Task: estimate the DFT (r2SCAN) result for rhombohedral K3AuS2 (R-3c, rhombohedral).
Answer: formation enthalpy -1.15 eV/atom

Task: estimate the DFT-LDA result for cubic Ni2MgSb (Fm-3m, cubic).
Answer: formation enthalpy -0.29 eV/atom

Task: estimate the PBEsol+D3(BJ) result for orthorhombic BeCd3Se2Te2 (Fmm2, orthorhombic) (remark: doubtful: it includes the strain energy of another functional's geometry).
Answer: formation enthalpy -0.37 eV/atom

Q: What does MS-PBEl give for tetragonal Zr2MoAu (P4/mmm, tetragonal)?
A: The formation enthalpy is -0.41 eV/atom.

Task: estimate the DFT (PBEsol) result for tetragonal Hf5Au (P4/mmm, tetragonal).
Answer: formation enthalpy -0.18 eV/atom

Task: estimate the MS2 result for tetragonal LiHg2TlSe4 (I-42m, tetragonal) (remark: doubtful: it includes the strain energy of another functional's geometry).
Answer: formation enthalpy -0.42 eV/atom

Q: What does hybrid DFT (HSE06) give for trigonal tantalum hemicarbide (P-31m, trigonal)?
A: The formation enthalpy is -0.72 eV/atom.
In experiments on Ta2C (hexagonal), the formation enthalpy is -202.9 kJ/mol, or -0.701 eV/atom (298 K).

Task: estimate the DFT (PBEsol) result for cubic NiGaSn (F-43m, cubic).
Answer: formation enthalpy -0.30 eV/atom

Task: estimate the DFT (r2SCAN) result for cubic Ti2CoIn (F-43m, cubic) (remark: doubtful).
Answer: formation enthalpy -0.12 eV/atom

Q: What does DFT (PBEsol) give for orthorhombic Sr2Pt2Al (Immm, orthorhombic)?
A: The formation enthalpy is -0.84 eV/atom.

Task: estimate the DFT (r2SCAN) result for triclinic Fr2Ag3Au3S4 (P-1, triclinic).
Answer: formation enthalpy -0.56 eV/atom

Task: estimate the DFT (PBEsol) result for trigonal Ni3Ga2Ge (P-3m1, trigonal).
Answer: formation enthalpy -0.33 eV/atom